low-density amorphous InGaZnO4 (5.53 g/cm³), In atom (bonded to 5 O; to 4 O without the defect; 3.88 Å from the defect) at interstitial H (charge +1; as a hydroxyl; nearest metals Zn at 2.4 Å, In at 2.6 Å, In at 2.7 Å, Ga at 2.9 Å and In at 3.4 Å) by DFT-r2SCAN (remark: such values missed their lab check, which had only other elements; a learned potential made the glass; includes a lasting rearrangement of the glass) → ¹¹⁵In nuclear quadrupole coupling constant (C_Q) -211 MHz, EFG tensor asymmetry 0.04